Calculated properties

formula	symmetry	theory	largest site-resolved magnetic moment [Bohr magnetons]	saturation magnetization [T]	magnitude of the spin polarisation of the Fermi-level density of states [%]	energy of the lowest non-ferromagnetic order relative to the ferromagnetic state [meV per magnetic atom]
Co2Ni6Zn	Immm	DFT-r2SCAN	2.00	0.87	55	25